- tetragonal Cu1 Ni1 Ru2 (space group P4/mmm), Mn substitutional on Cu, 1/9 substitution: HSE06 (remark: doubtful: it includes the strain energy of another functional's geometry) substitution energy -2.68 eV
- tetragonal La8 Pd5 Pt1 (space group I4̄), Li substitutional on Pd (site 1 of 2), 1/10 substitution: HSE06 substitution energy 2.40 eV
- HMnNiO3 (space group Cmc21), Al substituting for Mn, 1 in 4: r2SCAN substitution energy -2.65 eV
- tetragonal Cd1 Cu2 Sn1 Te4 (space group I4̄2m), Sr substitutional on Cd, 1/4 substitution: r2SCAN (remark: doubtful) substitution energy -1.67 eV
- tetragonal palladium(II) sulfide, Al substitutional on Pd (site 3 of 3), 1/16 substitution: PET-OMat-S (machine-learned potential) substitution energy -1.05 eV
- Ba5Ta4O15 (space group P-3m1), Ir substituting for Ta (3-fold site), 1 in 4: LDA (remark: doubtful: it includes the strain energy of another functional's geometry) substitution energy 8.51 eV
- triclinic B1 Ga4 In1 P6 (space group P1), Pb substitutional on Ga (site 1 of 4), 1/8 substitution: LDA (remark: doubtful: it includes the strain energy of another functional's geometry) substitution energy 1.90 eV
- tetragonal La2 P4 Rh3 Zn1 (space group P4̄m2), In substitutional on Zn, 1/4 substitution: TM (remark: doubtful: it includes the strain energy of another functional's geometry) substitution energy 0.62 eV
- cubic In2 Pt1 (space group Fm3̄m), Hf substitutional on Pt, 1/8 substitution: HSE06 substitution energy 3.72 eV
- triclinic silver bichromate (space group P1̄), Pb substitutional on Ag (5-fold site), 1/8 substitution: WC (remark: doubtful: it includes the strain energy of another functional's geometry) substitution energy -1.64 eV
- monoclinic Ba1 Ge6 (space group P2₁/m), Cs substitutional on Ba, 1/4 substitution: r2SCAN substitution energy 1.45 eV
- orthorhombic B2 Cr2 Ni1 (space group Immm), Pt substitutional on Ni, 1/7 substitution: MS-B86bl (remark: doubtful: it includes the strain energy of another functional's geometry) substitution energy 1.06 eV
- cubic Eu1 In1 Pt4 (space group F4̄3m), Sr substitutional on Eu, 1/4 substitution: HSE06 (remark: doubtful: it includes the strain energy of another functional's geometry) substitution energy 0.29 eV
- tetragonal sodium gallate (space group I4̄2d), Li substitutional on Na, 1/8 substitution: SCAN (remark: doubtful: it includes the strain energy of another functional's geometry) substitution energy -0.23 eV
- Al1 Cl6 Co1, Zn substitutional on Co in a sheet, 1/4 substitution: MACE-MPA-0 (machine-learned potential) substitution energy -1.51 eV
- anti-CdI2-type dititanium oxide, H substitutional on O, 1/9 substitution: LDA (remark: doubtful: it includes the strain energy of another functional's geometry) substitution energy 5.03 eV
- Pt (space group Fm-3m), Sn substituting for Pt, 1 in 27: r2SCAN+rVV10 (remark: doubtful) substitution energy -1.54 eV
- hexagonal Ca1 Rh3 Sn2 (space group P6mm), Ta substitutional on Ca, 1/6 substitution: r2SCAN substitution energy 2.05 eV
- rhombohedral Ca1 Ge1 Te2 (space group R3̄m), As substitutional on Te, 1/14 substitution: HSE06 (remark: doubtful: it includes the strain energy of another functional's geometry) substitution energy 1.47 eV
- trigonal Pb2 S2 Se1 Sn1 (space group P3̄m1), As substitutional on Se, 1/4 substitution: r2SCAN (remark: doubtful) substitution energy 1.46 eV
- cubic Ag1 Nb6 Pt1 (space group Pm3̄), Cu substitutional on Pt, 1/4 substitution: SevenNet-0 (machine-learned potential) substitution energy 2.15 eV
- SnSi4 (space group Cm), Ge substituting for Si (site 2 of 5), 1 in 24: LDA (remark: doubtful: it includes the strain energy of another functional's geometry) substitution energy 0.02 eV
- AuIn3SnSb (space group Pmm2), Bi substituting for Sn, 1 in 4: r2SCAN+D3(BJ) (remark: doubtful: it includes the strain energy of another functional's geometry) substitution energy -0.10 eV
- antifluorite magnesium germanide (space group Fm3̄m), Zr substitutional on Mg, 1/16 substitution: SevenNet-l3i5 (machine-learned potential) substitution energy 0.55 eV
- tetragonal As2 Sc1 Y2 (space group P4/mbm), P substitutional on As, 1/12 substitution: HSE06 (remark: doubtful: it includes the strain energy of another functional's geometry) substitution energy -0.09 eV
- trigonal Cu2 Ni1 Zn3 (space group P3̄m1), Pt substitutional on Cu (site 3 of 3), 1/12 substitution: MS-B86bl (remark: doubtful: it includes the strain energy of another functional's geometry) substitution energy -0.84 eV
- monoclinic Co4 Hf2 Sc1 Si4 (space group C2/m), Ti substitutional on Hf, 1/6 substitution: HSE06 substitution energy 0.18 eV
- Sc4Ru2ZnGa (space group R-3m), Sn substituting for Zn, 1 in 4: r2SCAN+D3(BJ)-ATM substitution energy -0.26 eV
- tetragonal Cu3 Sb1 Te4 (space group I4̄2m), Ag substitutional on Cu (site 2 of 2), 1/12 substitution: PET-MAD-S 1.6 (machine-learned potential) substitution energy 0.21 eV
- VRuCoSi3 (space group R3m), Pt substituting for Ru, 1 in 4: r2SCAN substitution energy -0.76 eV
- orthorhombic Al2 Ba1 Pd1 Pt1 (space group Cmme), Sr substitutional on Ba, 1/6 substitution: HSE06 (remark: doubtful: it includes the strain energy of another functional's geometry) substitution energy -0.41 eV
- rhombohedral Ca2 Ni1 Rh3 (space group R3̄m), Co substitutional on Ni, 1/4 substitution: AM05 (remark: doubtful: it includes the strain energy of another functional's geometry) substitution energy 0.55 eV